Simulation summary

crystal, symmetry, system, functional, remark, result
monoclinic Mn2Fe(001) surface, "C2/m, No. 12", film thickness 11.2 Å, SOGGA, -, theoretical electronic band gap 0.00 eV
tetragonal Ti2Co2Cu, "P4/mbm, No. 127", -, HSEsol, -, average volume per atom 12.6 A^3/atom
BeGaAlTe4, I-4, "neutral Ga-on-Al antisite, 35-atom cell, from the pure elements", r2SCAN+D4, doubtful: it includes the strain energy of another functional's geometry, energy of formation 0.35 eV
Li5CuO4, -, "(100) thin film, approximately 10 Å thick, indexed in the ordered unit cell, with K on the outermost Li sites", GGA-PBEsol, doubtful, CBM depth below vacuum 0.81 eV